Computed values

Crystal, Symmetry, experiment, Functional, Result
Mn9Be5Si13, I4mm, -, DFT-PBEsol, crystal density 5.33 g/cm³; DOS at EF 0.29 per eV per atom
Ba2LuBeO3(BO3), R3m, -, DFT-r2SCAN, crystal density 6.20 g/cm³; ΔE vs. competing phases 7 meV/atom; atomization energy per atom 6.40 eV per atom
ZrNbB4, P6/mmm, -, DFT-r2SCAN, crystal density 6.47 g/cm³; ΔE vs. competing phases -5 meV/atom; atomization energy per atom 7.06 eV per atom; DOS at EF 0.23 per eV per atom
KScO2, R-3m, "density = 3.46 g/cm³ (α-NaFeO2 type, powder)", DFT-PBE, crystal density 3.44 g/cm³; ΔE vs. competing phases -150 meV/atom; atomization energy per atom 5.56 eV per atom